DFT results

| Formula | Case | Method | Remark | Free-surface segregation energy from a substitutional site in bulk RuAl (negative if bound) (solute on the RuAl fracture surface) [eV] |
|---|---|---|---|---|
| Co substituting for Ru at the coincidence interface of RuAl(110) with Ta-terminated WC-type TaN(0001) | one solute atom per 1.51 nm², matched at 6:10 surface cells, rotated by 24.7°, TaN strained by 1.6% and -0.5% | r²SCAN | not checked against measurements; an idealized interface, with no sites tried inside the TaN; its electronic state is unsure; the host has moments that may be an artifact; the conductor would break within itself first | -0.31 |